First-principles data

crystal & space group & method & spin moment of La [μB] \\
\hline
La5Si3 & I4/mcm & DFT (LDA) & 0.00 \\